Calculated properties

PBEsol ΔSCF on r²SCAN+rVV10 geometries gives a surface Hf atom (bonded to 6 O, and to Br of the adsorbate; 1.8 Å below the adsorbate-free surface's top heavy atom) beside the adsorbed product of the step O-HfBr3* + H2O → O-HfBr2(OH)* + HBr (earlier: HfBr4 binds at O-H and loses Br as HBr) on hydroxylated monoclinic HfO₂(-111) surface (2.3 terminal OH/nm², 2.3 bridging OH/nm²) (areal coverage of 0.76 per square nanometer) (remark: its lab check passed, but had no case like this; the product may have lower forms; less sure for a transition metal in a compound) a Hf 4f7/2 CLS relative to the substrate component of 0.10 eV.